{"formula": "wurtzite AlN", "sg": "#186", "case": "Sc_Al-H_i, charge 0, spin 1/2, about Cs symmetry, nucleus: Al with 4 N at 1.88 to 1.90 Å, 3.95 Å from the atom with the most spin, mean of 2 alike", "xc": "PBEsol on HSE06 geometries", "remark": "this charge is never the stable one; the isotropic part lacks core polarization", "isotropic hyperfine parameter a for ²⁷Al [MHz]": 27.0, "b(²⁷Al) = (A_∥ − A_iso)/2 [MHz]": 2.78}
{"formula": "theta-Al2O3", "sg": "#12", "case": "V_O-V_O, charge +1, spin 1/2, on the O site with 3 Al at a mean 1.83 Å and the O site with 3 Al at a mean 1.79 Å, about C1 symmetry, nucleus: Al with 2 O at 1.78 to 1.81 Å, with the most spin", "xc": "r²SCAN on HSE06 geometries", "remark": "this charge is never the stable one; the isotropic part lacks core polarization", "isotropic hyperfine parameter a for ²⁷Al [MHz]": 7.17, "b(²⁷Al) = (A_∥ − A_iso)/2 [MHz]": 27.4}